Computed values

DFT-HSE06 run on orthorhombic Hg₄SSe₄Zn (Imm2, no. 44), on the lattice of ZnCd4SSe4 finished: calculated bandgap = 0.27 eV
GFN1-xTB (tight binding) run on tetragonal C₂N₂NbTi₃ (I4/mmm, no. 139) finished: mean atomic volume = 9.0 A^3/atom
MACE-MPA-0 (machine-learned potential) run on cubic CrN₄Ti₃ (Pm3̄m, no. 221) finished: Voigt–Reuss–Hill shear modulus = 124.8 GPa, polycrystalline Young's modulus (Hill) = 316.2 GPa, maximum phonon frequency at Γ (simulation cell) = 441.2 cm^-1, Poisson's ratio ν_H in the Hill approximation = 0.267, longitudinal acoustic velocity (polycrystalline average) = 8.318 km/s, speed of sound (shear waves, polycrystal) = 4.689 km/s
DFT-HSE06 run on BaMg3Te4 (Pm-3m) finished: calculated bandgap = 0.49 eV
DFT-PBEsol run on trigonal Mg₂S₅TeZn₄ (P3, no. 143) finished: CBM effective mass = 0.17 m0
DFT-PBEsol run on LaPt2ZnSi2 (P-3m1) finished: c-axis resistivity–mean free path product = 15.23 10⁻¹⁶ Ω m²
DFT-PBEsol run on alpha-RuP4 (P21/c) finished: average Ru-site bond length (6 nearest neighbors) = 2.371 Å
r²SCAN+D3(BJ)+SOC run on VSe2 (P63/mmc), on the lattice of VS2 finished: N(E) within ~0.2 eV of E_F = 0.190 states/eV per atom, maximum spin magnetic moment on a single atom = 0.955 μ_B, largest magnitude of the atomic orbital moment μ_L = 0.004 μ_B